Compound; Case; Method; Mean nearest-neighbour (NN) spacing [angstrom]; Geometric slab thickness excluding atomic radii [angstrom]; Shortest interatomic contact [angstrom]
(110) α-copper indium diselenide surface; film thickness 4.1 Å; PBEsol; 2.420; 2.692; 2.318